Calculated properties

With DFT-PBE, we obtain for CsCl-type AgMg a modulus of elasticity in shear (isotropic) of 28.3 GPa, an effective isotropic Young modulus Y of 74.0 GPa, an orientation-averaged Poisson's ratio of 0.308, a C11 of 80.7 GPa, a C12 of 56.0 GPa and a C13 of 56.0 GPa. Experimentally, it has a C11 of 84 GPa (B2, single crystal, 298 K) and a C12 of 59.3 GPa (beta', single crystal, 77 K).